Q: What does r²SCAN+rVV10 give for a freestanding HfO2 membrane with (001) faces and 6 cation layers, derived from the polar oIII polymorph (Pca2_1) (polar axis c, 1×2 cell, with 2 × (OH⁻ added on the positive face and H⁺ added on the negative face), doped with 1 Al for Hf and 1 F for O per 52 Å² cell, dopants in the outermost cation layer at the polarization's positive face) (remark: not checked against measurements; sensitive to the arrangement of H; the k-mesh can miss a band edge)?
A: The IP of the P+ surface is 6.85 eV, the IP on the negative side of the polarization is 5.88 eV, the electron affinity χ of the positively poled surface is 2.62 eV, the P− surface electron affinity is 1.64 eV and the calculated VBM–CBM gap (counting any surface states) is 4.2 eV.

Task: estimate the ωB97X-D3(BJ) result for gaseous RhOCl⁻ (quartet, anion of: chlorooxorhodium).
Answer: charge on the Rh atom from Hirshfeld population analysis (HPA) 0.07 e, charge on the O atom from Hirshfeld population analysis (HPA) -0.53 e, charge on the Cl atom from Hirshfeld population analysis (HPA) -0.54 e, Hirshfeld spin population on the Rh atom 2.10, Hirshfeld spin population on the O atom 0.79 and Hirshfeld spin population on the Cl atom 0.10

Q: What does DFT (PBEsol) give for the band of the O-C stretch of CH3 bonded to O (mixed with the Si-O stretch of O bonded to C and Si; skeletal bend at Si bonded to four O; 8 modes per cell) on α-cristobalite SiO2(101) with 4.9 OCH3 per nm² (1.6 nm² cell)?
A: The average length of the stretching bonds is 1.422 Å.

Task: estimate the PBEsol (partly with r²SCAN force constants) + T-matrix and Boltzmann transport result for an In substitutional on Al in AlSb (charge state 0, 1×10²⁰ defects per cm³) (remark: the same calculation in r2SCAN missed its lab check).
Answer: κ_lat(200 K) 34.1 W/(m K), κ_lat(400 K) 18.2 W/(m K) and κ_lat(600 K) 12.2 W/(m K)

Q: What does LAK on r²SCAN geometries give for an O atom (bonded to 3 In and 1 Ga; 2.81 Å from the defect) at interstitial H (charge -1; as H on metal; nearest metals Zn at 1.6 Å, Zn at 1.7 Å, Ga at 3.1 Å, In at 3.3 Å and In at 3.3 Å) in amorphous In-Ga-Zn-O (In:Ga:Zn = 3:1:2) (remark: such values missed their lab check; a learned potential made the glass; usually not the lowest form at this charge)?
A: The C_Q(¹⁷O) is 3.64 MHz.

Task: estimate the hybrid DFT (HSE06) result for oxygen interstitial (O_i) in amorphous In-Ga oxide with In:Ga = 1:2 (site that forms a peroxide in charge state 0, with O–Ga bond lengths of 1.88 and 2.12 Å for one O and 2.00 and 2.01 Å for the other, E_F at the CBM, referenced to ½O2) (remark: a learned potential made the glass; not checked against measurements, and a related check on crystals missed; one site in one model).
Answer: E^f (q = 0) 1.08 eV

Task: estimate the hybrid DFT (HSE06) result for a threefold-coordinated Ga with a dangling bond, bonded to two As and one O, near the interface of Al2O3 on the cation-terminated In0.5Ga0.5As(001) surface (0.5 Å into the In0.5Ga0.5As from interface 1, the upper cation-terminated (001) face of In0.5Ga0.5As against Al2O3, total charge 0, reaction: Ga-H → bare Ga + H in a nearby bond) (remark: one path at one site in one model; the bonds that change differ from those named; not checked against measurements).
Answer: ΔE‡ (forward) 1.77 eV

Q: What does PBEsol + Boltzmann transport with a constant mean free path give for B6K (No. 221) (relaxed using the r2SCAN functional) (remark: not checked against measurements)?
A: The transverse orbital magnetoresistance ratio averaged over three axes for field times mean free path of 100 T nm is 0.55 %, the transverse orbital magnetoresistance ratio averaged over three axes for field times mean free path of 1000 T nm is 16 %, the orbital LMR at B × MFP = 100 T nm (mean of three axes) is 0.17 % and the orbital LMR at B × MFP = 1000 T nm (mean of three axes) is 3.1 %.

Q: What does DFT-LDA give for tetragonal (P42/nmc) ZrO2 with In on 12.5% of the cation sites and Ta on 12.5% of the cation sites (stress-free, one quasi-random Zr24In4Ta4O64 cell) (remark: not checked against measurements)?
A: The min(a_pc, b_pc, c_pc) is 5.034 Å, the median of the three pseudocubic lattice parameters is 5.039 Å and the maximum pseudocubic lattice parameter is 5.158 Å.

Q: What does DFT (PBEsol) give for zinc blende GaN with Nd on 4.17% of the cation sites (stress-free, one quasi-random Ga46Nd2N48 cell) (remark: not checked against measurements)?
A: The unit-cell dimension a is 4.536 Å.

Task: estimate the ωB97M-V//ωB97X-D3(BJ) result for the gas-phase dissociative electron attachment e⁻ + Ga(NEt2)2 → Ga(NEt2) + NEt2⁻ (remark: not checked against measurements).
Answer: reaction threshold energy from thermochemistry at 0 K 0.29 eV

Task: estimate the r²SCAN+rVV10 result for a free-standing (-101) film of 5 cation layers cut from monoclinic (P21/c) ZrO2 (bare) (remark: the same calculation in HSE06 missed its lab check; the k-mesh can miss a band edge).
Answer: ionisation potential from the bulk valence band maximum averaged over the two faces 6.92 eV

Task: estimate the HSE06 on r²SCAN geometries result for an O atom (bonded to 1 In and 3 Zn; 3.53 Å from the defect) at an O vacancy holding one H (charge +1; as H on metal; the missing O was bonded to 4 Zn; nearest metals Zn at 1.8 Å, Zn at 1.8 Å, Zn at 2.4 Å, Zn at 2.9 Å and Zn at 3.1 Å) in amorphous In-Zn-O with In:Zn = 1:5 (remark: such values missed their lab check; a learned potential made the glass).
Answer: C_Q(¹⁷O) 2.00 MHz

Task: estimate the r²SCAN+rVV10 result for a C atom (bonded to 3 H and O) of intact adsorbed SiMe3(OMe) on bare TiN (100) substrate (θ = 0.86 nm⁻²).
Answer: C-H bond distance 1.09 Å, C-O bond distance 1.44 Å and perpendicular height above the outermost heavy atom of the adsorbate-free substrate 2.8 Å

Q: What does DFT (PBEsol) give for anatase-phase TiO2 in which 1 Sc and 1 P replace Ti atoms in a cell of 8 formula units (lowest in energy of the configurations sampled, Cm structure relaxed to zero stress, undistorted anatase axes a ≤ b) (remark: not checked against measurements; the cell is polar, so this may be a frozen ferroelectric's response; includes local shifts around the defects)?
A: The ionic dipole moment per unit volume from formal charges is 13.1 μC/cm².

Task: estimate the RPBE + Boltzmann transport result for cuprostibite (Cu2Sb) (remark: the same calculation in r2SCAN missed its lab check).
Answer: ρ_ph along the a axis at 295 K 11.6 μΩ·cm, phonon-limited electrical resistivity along c at 295 K 13.3 μΩ·cm and direction-averaged phonon-limited resistivity at 295 K 12.1 μΩ·cm

Task: estimate the DFT (r2SCAN) result for a Ga atom (bonded to 4 O; 2.51 Å from the defect) at an O vacancy holding two H (charge +2; as one H on metal and a hydroxyl; the missing O was bonded to 1 In and 2 Ga; nearest metals Ga at 1.7 Å, In at 2.2 Å, Ga at 2.5 Å, Zn at 3.0 Å and Ga at 3.5 Å) in a-InGaZnO4 (low density, 5.53 g/cc) (remark: such values missed their lab check; a learned potential made the glass).
Answer: ⁷¹Ga QCC (C_Q) 18.1 MHz and η (EFG) 0.20

Task: estimate the PBE0-D3(BJ)/SMD//B3LYP-D4 result for the aqueous cleavage of the Si-O bond of SiH3-OSiH3 (a cluster model of hydrogen silsesquioxane) by H3PO4 (3 further explicit waters, etchant at 1 mol/L, direct path with no adduct) (remark: this method missed its lab check).
Answer: Gibbs free energy of the reactant complex relative to the separated reactants at 25 °C 30.0 kJ mol⁻¹, free-energy barrier from the separated reactants for forming one Si–O bond and cleaving another Si–O bond with 3 hydrogen transfers at 25 °C 55.7 kJ mol⁻¹ and Gibbs free energy of the product complex relative to the separated reactants at 25 °C 18.7 kJ mol⁻¹

Task: estimate the ωB97M-V//r²SCAN+rVV10 result for clean monoclinic HfO2(-111) substrate after XeF2 adsorption (molecularly adsorbed at 0.76 per nm²) (remark: not checked against measurements; at best metastable, as a reacted form is lower in r2SCAN+rVV10).
Answer: adsorption energy, negative when adsorption is favourable -1.04 eV

Q: What does r²SCAN-D4//ωB97X-D3(BJ) give for the gas-phase ligand exchange Si(CH3)3(N(CH3)2) + BH3 → SiH(CH3)3 + BH2N(CH3)2 (remark: not checked against measurements)?
A: The molar reaction enthalpy Δ_rH at T = 298 K is -116.2 kJ mol⁻¹.

Task: estimate the optB88-vdW//rev-vdW-DF2 result for cyclo[CH(SiI2)CHCHCHCH] adsorbed on Ni/Si-terminated NiSi(010) (axes b < a < c) (remark: the same calculation in rev-vdW-DF2 missed its lab check; a bond is so stretched that an adsorbate may be little more than its pieces).
Answer: formation energy ΔE_f with respect to gaseous HI, SiH4, CH4 and H2 1.30 eV

Task: estimate the ωB97M-V//ωB97X-D3(BJ) result for the ReBr⁻ + O dissociation channel of electron attachment to an isolated ReOBr molecule (remark: not checked against measurements; includes a large, rough spin-orbit shift).
Answer: reaction threshold energy from thermochemistry at 0 K 4.67 eV

Q: What does rev-vdW-DF2 give for an ordered monolayer of the thiol C4H10S (R-SH → RS* + ½ H2, R = butyl) on clean Ru(0001) (2-molecule cell, 4.54 molecules/nm²) (remark: this kind of calculation missed its lab check; such changes were mostly too negative)?
A: The work function shift ΔΦ on coating is -2.34 eV.

Q: What does rev-vdW-DF2 give for an ordered monolayer of the alkene C10H20 (Si-H* + R-CH=CH2 → Si-CH2CH2R*, R = octyl) on (111) face of Si with one Si–H bond per top-layer atom (2-molecule cell, 3.91 molecules/nm²) (remark: not checked against measurements)?
A: The grafting energy per molecule from the vapour onto the ungrafted surface (favourable when negative) is -2.02 eV and the grafting energy per unit area from the vapour onto the ungrafted surface (negative = favourable) is -7.9 eV/nm².

Task: estimate the DFT (r2SCAN) result for oxygen interstitial (O_i) in amorphous Ga-Zn oxide with Ga:Zn = 1:2 (at a site where it rests at charge 0 as a peroxide ion, with O bonded to Zn at 1.97 Å, Zn at 2.04 Å, Zn at 2.20 Å, and O bonded to Zn at 2.01 Å, Ga at 2.20 Å, Zn at 2.50 Å, Fermi level at the conduction band minimum, against ½O2) (remark: a learned potential made the glass; not checked against measurements, and a related check on crystals missed; one site in one model).
Answer: E^f (q = 0) 0.27 eV

Task: estimate the DFT (r2SCAN) result for rock-salt Al0.83Sc0.17N doped with 8.33 at.% Lu (cation basis) (fully relaxed, single Al36Sc8Lu4N48 SQS) (remark: not checked against measurements).
Answer: unit-cell dimension a 4.205 Å

Q: What does DFT (PBEsol) give for TiO2 crystallized in the anatase phase ((001) film clamped to the lattice of SrRuO3, space group P41212, the ideal anatase cell's axes a ≤ b) (remark: the same calculation in PBEsol on the r2SCAN+rVV10 structure missed its lab check)?
A: The optical dielectric constant along the a axis is 6.55, the ε_∞ (E ∥ b) is 6.55 and the high-frequency dielectric constant along c is 6.39.

Q: What does ωB97X-D3(BJ) give for gaseous RuH2F2 (name: difluorodihydridoruthenium)?
A: The charge on the Ru atom from Hirshfeld population analysis (HPA) is 0.60 e, the Hirshfeld charge on each H atom is -0.02 e, the Hirshfeld charge on each F atom is -0.28 e, the Hirshfeld spin population on the Ru atom is 1.64, the Hirshfeld spin density on each hydrogen atom is -0.01 and the Hirshfeld spin density on each fluorine atom is 0.20.

Q: What does hybrid DFT (HSE06) give for a B substitutional on Ge in zinc-blende GeSi (Δμ_i = 0 for all elements, relative to the elemental phases) (remark: not checked against measurements)?
A: The formation energy (E_F = E_g/2) is 0.51 eV, the most stable charge state with the Fermi level at midgap is -1 e and the defect formation energy ΔH_D,q (q = -1, E_F = E_V) is 1.05 eV.

Task: estimate the PBEsol + Kubo-Greenwood result for randomly placed Al atoms on Hf sites in HfAl (Cmcm) (6.2 per 100 lattice sites, or 12% of the Hf sites, atoms at rest, averaged over directions) (remark: not checked against measurements).
Answer: residual resistivity ρ_0 120 μΩ·cm and ratio of residual resistivity ρ_0 to defect content 19 μΩ cm per % of sites

Q: What does DFT (PBEsol) give for wurtzite GaN containing 16.7 at.% neodymium relative to total cations (stress-free, single Ga40Nd8N48 special quasirandom structure, collective polarization reversal through the hexagonal-BN-like intermediate) (remark: not checked against measurements)?
A: The ferroelectric switching barrier is 365.1 meV per formula unit, the energy of the switched state referenced to the as-built state, dopants staying on the same sites is 6.2 meV per formula unit and the P_s = ΔP/2 along the c axis is 119.8 μC/cm².

Q: What does RPBE on rescaled r²SCAN geometries give for AsTa (No. 109) (remark: not checked against measurements)?
A: The bulk ballistic G/A along [001] (T = 300 K) is 0.0191 ×10¹⁵ S/m².